{"formula": "CoNb₂O₃", "sg": "No. 123", "case": "(100) face", "xc": "RPBE", "ΔE_N (RPBE) [eV]": -1.07}
{"formula": "Th₄Ge₃Bi", "sg": "No. 166", "case": "(01-18) face", "xc": "RPBE", "ΔE_N (RPBE) [eV]": -0.95}
{"formula": "LuThSi₂", "sg": "No. 15", "case": "(001) face", "xc": "RPBE", "ΔE_N (RPBE) [eV]": -1.08}
{"formula": "Al4BiSb3", "sg": "I-42m", "case": "(102) surface", "xc": "RPBE", "ΔE_N (RPBE) [eV]": 0.66}
{"formula": "Sc₄As₃Se", "sg": "No. 187", "case": "(10-10) face", "xc": "RPBE", "ΔE_N (RPBE) [eV]": 0.39}
{"formula": "LaCoAl", "sg": "No. 12", "case": "(001) face", "xc": "RPBE", "ΔE_N (RPBE) [eV]": -1.10, "ΔE_ads(N₂) at the RPBE level [eV]": -0.83, "RPBE adsorption energy of N relative to that of N₂ [eV]": -0.27}
{"formula": "Sc₄Rh₃Sn", "sg": "No. 38", "case": "(001) face", "xc": "RPBE", "ΔE_N (RPBE) [eV]": -0.56}
{"formula": "Ba₂CBi", "sg": "No. 122", "case": "(110) face", "xc": "RPBE", "remark": "relaxed again to a volume 8% larger than its try's", "ΔE_N (RPBE) [eV]": -0.72}